Simulation summary

HSE12s run on Cu2 Ni1 in P-3m1, (0001) surface, film 12.2 angstroms in thickness (remark: doubtful: the run may have ended in a false, metastable or unconverged electronic or spin state) finished: density of states N(E) averaged over approximately EF ± 0.2 eV = 0.416 states/eV per atom
DFT (PBEsol) run on Ir5 V4 W1 in P4/mmm, (1 1 0) surface, film 5.8 angstroms in thickness finished: density of states N(E) averaged over approximately EF ± 0.2 eV = 1.134 states/eV per atom
OFR2 run on ZrPS in P4/nmm finished: density of states N(E) averaged over approximately EF ± 0.2 eV = 0.318 states/eV per atom
DFT-LDA run on trinickel phosphide (Ni3P) in Cmcm finished: density of states N(E) averaged over approximately EF ± 0.2 eV = 0.437 states/eV per atom
BEEF-vdW run on Ag2 Cu1 Sn1 Te4 in I-42m, (1 0 0) surface, film 15.3 angstroms in thickness finished: density of states N(E) averaged over approximately EF ± 0.2 eV = 0.425 states/eV per atom
DFT-LDA run on Ag3 Ba1 Sb2 in C2/m, (1 1 0) surface, film 13.2 angstroms in thickness finished: density of states N(E) averaged over approximately EF ± 0.2 eV = 0.218 states/eV per atom
DFT (PBEsol) run on V2AuS4 in Imm2 finished: density of states N(E) averaged over approximately EF ± 0.2 eV = 0.672 states/eV per atom
r2SCAN meta-GGA run on B11 TiAg, (1 0 1) surface, film 5.4 angstroms in thickness (remark: doubtful) finished: density of states N(E) averaged over approximately EF ± 0.2 eV = 1.057 states/eV per atom
SCAN+rVV10 run on copper diselenide (CuSe2) in P6_3/mmc, (11-20) surface, film 9.5 angstroms in thickness finished: density of states N(E) averaged over approximately EF ± 0.2 eV = 0.563 states/eV per atom
r2SCAN meta-GGA run on Al5 Co1 Pd4 in P4/mmm, (1 0 1) surface, film 8.7 angstroms in thickness finished: density of states N(E) averaged over approximately EF ± 0.2 eV = 0.387 states/eV per atom, spin polarization P close to the Fermi level = -3.14 %, largest local spin magnetic moment μ_spin = 0.943 μ_B
r2SCAN meta-GGA run on ordered Mg0.75Zn0.25Au in P4/mmm finished: density of states N(E) averaged over approximately EF ± 0.2 eV = 0.243 states/eV per atom
r2SCAN+D3(BJ) run on 1T-tantalum carbosulfide in P-3m1, isolated sheet, 3 ML finished: density of states N(E) averaged over approximately EF ± 0.2 eV = 0.263 states/eV per atom
r2SCAN+rVV10 run on VMo in Pm-3m, (110) surface, 10.7 Å film finished: density of states N(E) averaged over approximately EF ± 0.2 eV = 0.865 states/eV per atom
sX-LDA run on Mg6RhAg in I4/mmm finished: density of states N(E) averaged over approximately EF ± 0.2 eV = 0.302 states/eV per atom
HSEsol run on L12 TiRh3, (1 1 1) surface, film 6.6 angstroms in thickness finished: density of states N(E) averaged over approximately EF ± 0.2 eV = 0.643 states/eV per atom
HSE06 hybrid DFT run on Ag3 Te1 in I4/mmm finished: density of states N(E) averaged over approximately EF ± 0.2 eV = 0.110 states/eV per atom